Crystal  Symmetry  Case  Theory  Remark  net spin magnetization integrated over the cell [μB]  Highest spin moment of any atom [μB]
MgO$_{4}$SnZn  Cm  neutral vacancy on the Mg sublattice (6-fold site), supercell size: 28 atoms  WC  -  1.998  0.824
Ge2AlTaO6  -  Bi substituting for Ge in a sheet, 1 in 6  LDA+U  -  1  0.253
H$_{8}$KN$_{3}$  C222$_{1}$  neutral vacancy on the K sublattice, supercell size: 48 atoms  MGGAC  -  1  0.205
CdSiP2  I-42d  Mn substituting for Si, 1 in 10  DFT-LDA  -  3  3.339
HfS$_{3}$  P2$_{1}$/m  Bi-on-S substitution (site 3 of 3), sublattice concentration 1/24  TM  doubtful: the moment doesn't fit the electron count, so bands are partly filled on this k-mesh  0.556  0.135
CrAsSe  Pca21  neutral Se vacancy, 24-atom cell  MS0  -  24  3.149
M-GdO$_{4}$Ta  -  Na-on-Ta substitution, sublattice concentration 1/4  r²SCAN  doubtful: the cell isn't fully relaxed  24  6.921
LiF2H  P63/mmc  neutral H vacancy, 32-atom cell  r²SCAN  -  1  0.452